First-principles data

compound	symmetry	theory	enthalpy of formation [eV atom⁻¹]
CaLa$_{4}$Y$_{3}$Te$_{8}$	#166	r2SCAN+rVV10	-1.7
triplite lithium copper fluorosulfate	-	DFT-r2SCAN	-1.7
K$_{4}$ScNp$_{3}$O$_{12}$	#12	r2SCAN+U	-2.9
Y$_{3}$O	#167	DFT-r2SCAN	-1.5